DFT results

| Formula | Symmetry | Theory | Index of refraction at 589 nm for light polarized perpendicular to the c-axis | Real part of the refractive index for E ∥ c at 589 nm |
|---|---|---|---|---|
| barium molybdate | I4_1/amd | r2SCAN shifted to the HSE06 gap | 1.84 | 1.94 |